hexagonal MnWC2 [P6_3/mmc, hexagonal] was studied in r2SCAN meta-GGA (remark: doubtful: a missing or small moment may come from starting with too little spin, or none; without LO-TO splitting), where its highest phonon wavenumber at q = 0 (without LO–TO splitting) equals 760 cm^-1.
Hg2CdO3 [Cmc21] (on the lattice of Hg2ZnO3) was studied in DFT (PBEsol), where its mean NN distance equals 2.162 angstrom and its mean bond length between the Cd site and its 4 nearest neighbours equals 2.166 angstrom.
Cu2In2Te3S [C2] (+1.6% uniaxial strain along [001]) was studied in DFT (PBEsol), where its energy difference ΔE with respect to the unstrained lattice equals 0.798 meV atom⁻¹ and its σ (uniaxial, tension positive) equals 0.625 GPa.
Within HSE03, tetragonal CdHgS2 [P4/mmm, tetragonal] is found to have a DOS within ~0.2 eV of E_F of 0.177 states/eV per atom and a ⟨v_F⟩ of 5.096 10⁵ m/s.
Within HSE06 hybrid DFT, tetragonal Fe4N3 [I4/mmm, tetragonal] (FM state) is found to have a largest on-site spin moment of 3.428 μ_B.
rhombohedral V2TiZr2N5 [R3m, rhombohedral] (+1.5% [0001] uniaxial strain) was studied in PET-OMat-S (machine-learned potential), where its volume equals 10.4 A^3/atom.
cubic CaLa2O4 [Fd-3m, cubic] was studied in HSE06 hybrid DFT, where its calculated E_g equals 5.30 eV.
monoclinic Ag2Cd2InGa [Pm, monoclinic] (+1.2% biaxial strain parallel to (001)) was studied in r2SCAN meta-GGA, where its a equals 5.605 angstrom, its cell parameter along the b axis equals 3.114 angstrom, its c equals 6.976 angstrom, its density ρ equals 8.542 g/cc, its mean NN distance equals 2.849 angstrom and its distance from cadmium to the closest atom in its first coordination shell equals 2.888 angstrom.